DFT results

| formula | symmetry | theory | field gradient Vzz (Cr) [×10²¹ V/m²] | field gradient's asymmetry (Cr) | quadrupole coupling size (Cr) [MHz] | highest NQR line (Cr) [MHz] |
|---|---|---|---|---|---|---|
| Rb3CrF7 | P4/mbm, No. 127 | r²SCAN+U | -12.4 | 0.09 | 45.0 | 22.5 |